TeO₂ (space group Fdd2, No. 43), O-site Cl, in the growth that favours it most by r2SCAN with HSE06 band edges → formation energy at the VBM for charge state +1 -0.70 eV, formation energy at the VBM for charge state 0 2.14 eV, formation energy at the VBM for charge state -1 5.13 eV
hexagonal antiperovskite Ba₃SbN, neutral N vacancy, N-rich by r2SCAN+rVV10 → E_f 2.84 eV
neodymium platinum boride NdPt₂B (space group P6₂22, No. 180), (0001) surface, B termination above NdPt₂ and, on the other side, NdPt₂ termination above B by DFT-r2SCAN → average surface energy 1.64 J m-2, mean tensile surface stress averaged over in-plane directions 0.6 N/m
titanium rhodium silicide TiRhSi (space group Pnma, No. 62), (001) surface, Ti termination above Si by DFT-r2SCAN → γ_surf 2.56 J m-2
intermetallic HfSn₂ (space group P6₂22, No. 180), (112̄1) surface, HfSn₂ termination above HfSn₂ and HfSn₂ by DFT-r2SCAN → E_vac − E_F 4.18 eV
YPSe3S (space group P-1), N on S's site by r2SCAN+rVV10 with HSE06 band edges → zero-phonon energy for electron capture at a centre of charge 0 1.21 eV, relaxation energy for electron capture in charge state 0 0.49 eV, ⟨ħω⟩ (e⁻ capture, initial q = 0) 35 meV, configuration-coordinate crossing-point barrier for electron capture by the 0 charge state 0.26 eV, emission maximum assuming radiative electron capture by a center of charge 0 0.72 eV, emission FWHM at 300 K for electron capture in charge state 0 0.40 eV
BiInSe3 (space group R3m), F on Se's site, site 3a at 0 0 0.82 by r2SCAN+rVV10 with HSE06 band edges → trap level E_t − E_v (0/1+) 1.22 eV, trap depth E_c − E_t (0/1+) 0.00 eV
Ni7PdSi8 (space group P-1), dilute Fe solute by DFT-r2SCAN (remark: it replaces Pd; with a chemical potential of -0.99 eV for the replaced atom) → solution energy relative to the elemental solute -0.60 eV
zinc oxide ZnO, complex formed by O-site F and O-site F by DFT-HSE06 → binding energy of the complex (F_O• + F_O• ⇌ (F_O-F_O)••, positive means attraction) -0.49 eV
ZnSnSbP (space group Cc, No. 9), (010) surface, SnSb termination above P, from the bulk band edges by r2SCAN+rVV10 → VBM depth below vacuum 4.82 eV
Gd₂Si₂O₇ (space group P2₁/c, No. 14), (010) surface, O (out of GdO) termination above half a layer of O, half a layer of O, Si, O, Gd (out of GdO) and GdSiO by DFT-r2SCAN → height of occupied surface states above the valence-band maximum (VBM) 0.35 eV, onset of empty surface states below the bulk CB edge 0.30 eV, direction-averaged surface stress (tensile positive) 1.7 N/m
MgCdTe2 (space group R3m), Li on Cd's site by r2SCAN+rVV10 with HSE06 band edges → trap level E_t − E_v (1−/0) 0.11 eV, trap depth E_c − E_t (1−/0) 2.11 eV
silver palladium rhodium oxide AgPdRhO₄ (space group Imma, No. 74), (110) surface, half a layer of Ag termination above 2 O by DFT-r2SCAN → γ_surf 1.27 J m-2
rock salt CdS, (100) surface, CdS termination above CdS, from the bulk band edges by DFT-HSE06 → electron affinity χ 4.55 eV; vs measured: CdS (P63mc): electron affinity = 4.5 eV
lanthanum silicide LaSi (space group Cmcm, No. 63), (010) surface, La termination above 2 Si by DFT-r2SCAN → γ_surf 0.90 J m-2
lanthanum nickel platinum germanide La₃Ni₂Pt₂Ge₄ (space group Immm, No. 71), neutral Ni vacancy, Ni-rich by DFT-r2SCAN → unrelaxed formation energy E_f 1.00 eV, Δμ_tot 0.0 μB